DFT results

At the r²SCAN+rVV10 level, Cd3 Na1 Rh1 (space group No. 164) shows a volume of 21.9 Å^3/atom.